1. Al2CrHf3C2 (P3m1), Si incorporated on the C sublattice (next to 3 Cr and 3 Hf), site fraction 1/8: DFT-PBEsol N(E) within ~0.4 eV of EF 0.475 states/eV per atom, spin polarization around the Fermi energy 4.28 %, cell spin magnetic moment 1.504 μB, maximum spin magnetic moment on a single atom 0.388 μB